First-principles data

Within HSE, cubic V₂MoFe in Fm3̄m (remark: without LO-TO splitting) is found to have a top optical phonon of 289 cm⁻¹.
tetragonal SrMgAsBr in P4/nmm was studied in r²SCAN, where its energy of formation equals -1.50 eV per atom.